First-principles data

rubidium dititanate (#12) | r²SCAN | E_form: -2.90 eV atom⁻¹
Li2 Se3 Si1 (#36) | r2SCAN+rVV10 | E_form: -0.99 eV atom⁻¹
Mg5 S1 Se3 Te1 (#1) | r²SCAN | mean atomic volume: 26.8 Å3/atom
Co2 Ge2 La1 (#139) | r²SCAN | bulk modulus B_0: 105 GPa